DFT results

formula, symmetry, system, method, remark, result, measured
CuIr2Mg3, "C2/m, no. 12", "Ag_Ir defect, 1 out of 8", r2SCAN, -, substitution energy 0.46 eV, -
double perovskite Ba2CaO6Re, "Fm-3m, no. 225", -, PBEsol, -, electronic density of states near the Fermi level (within about 0.4 eV) 0.451 states/eV per atom, -
O4SiTi, "P21/c, no. 14", -, PBEsol, -, calculated bandgap energy 1.49 eV, -
GdO2, "C2/m, no. 12", "(010) surface plane, 7.8-Å-thick slab", HSE06, -, largest local magnetic moment (spin contribution) 6.914 Bohr magnetons, -
ramsdellite O2Ti, -, "As_O defect (site 1 of 2), 1 out of 16", r2SCAN+D3(BJ)-ATM, -, calculated max. energy gap near E_F 0.682 eV; calculated energy gap between occupied and unoccupied states 0.100 eV, "undoped O2Ti (anatase, I41/amd): band gap = 3.2 eV"
cinnabar-type CdTe, -, "Al_Cd defect, 1 out of 12", HSE06, doubtful: it includes the strain energy of another functional's geometry, substitution energy 1.19 eV, -
AlB2P3, "Pmm2, no. 25", "V_Al× defect, 48-atom supercell, elemental reference states", r2SCAN, doubtful, formation enthalpy 2.31 eV, -
Cu3Mn3Se8, "R-3m, no. 166", -, BLYP, -, electronic density of states near the Fermi level (within about 0.4 eV) 0.557 states/eV per atom; spin polarization near the Fermi level 22.34 %; largest local magnetic moment (spin contribution) 3.319 Bohr magnetons, -
AgNiPt2, -, "thin (11-20)-oriented layer, ~8 Å thick", HSE12, -, calculated bandgap energy 0.00 eV, -
A15 IrMo3, -, "Ti_Mo defect, 1 out of 24", PBEsol, -, substitution energy -1.08 eV, -
SrCa2Ir, Cmcm, "neutral Ir vacancy, 24-atom cell", r2SCAN+SOC, -, electronic density of states near the Fermi level (within about 0.4 eV) 0.584 states/eV per atom, -
SbSc4Te4, "C2/m, no. 12", "V_Te× defect (5-fold site), 27-atom supercell, elemental reference states", PBEsol, -, formation enthalpy 3.55 eV, -
As2C2HfTi3, "P3m1, no. 156", "(11-20) surface plane, 6.4-Å-thick slab", r2SCAN, -, work function φ 4.00 eV, -
Cu2GeHgTe4, "Pmn21, no. 31", -, PET-OMAD-S+D3(BJ) (machine-learned potential), -, E_form 0.02 eV atom⁻¹, -
Al2CTa3, "P4132, no. 213", "Na_Al defect, 1 out of 8", r2SCAN+rVV10+SOC, doubtful: it includes the strain energy of another functional's geometry, substitution energy 3.32 eV, -
CuHfPd2, -, "thin (100)-oriented layer, ~8 Å slab cut parallel to {110} of the tetragonal parent structure, with Li occupying the outermost Cu sites", HSE06, -, electronic density of states near the Fermi level (within about 0.2 eV) 0.635 states/eV per atom, -
Sc2In2S, R-3m, "(11-20) surface, 8.7 Å film", r2SCAN, -, work function φ 3.12 eV, -
O8W3, "P2/c, no. 13", "Ta_W defect (site 1 of 2), 1 out of 12", r2SCAN-L, doubtful: it includes the strain energy of another functional's geometry, substitution energy -2.94 eV, -
CaS2Sn, "P4/nmm, no. 129", "(101) surface plane, 7.6-Å-thick slab", PBEsol, -, ionization potential 5.27 eV, -
Ti2FeIn, -, "(110) film, about 8 Å thick (on the ordered crystal's own axes)", SCAN+rVV10, -, work function φ 4.61 eV, -
GeS3Sc5Se2, "C2/m, no. 12", -, HSE12s, -, atomic volume 20.6 A^3/atom, -
Hf2InNTi, "P4/mmm, no. 123", "Ti_In× defect, 30-atom supercell, elemental reference states", TM, -, formation enthalpy 0.04 eV, -
Co3Cu4Ni, "Pm, no. 6", -, SevenNet-l3i5 (machine-learned potential), -, bulk modulus K 198 GPa, -
CrInO3, "Pnma, no. 62", "(001) surface plane, 10.3-Å-thick slab", LDA+U, not the ground state, total magnetic moment per atom 0.60 μB/atom, -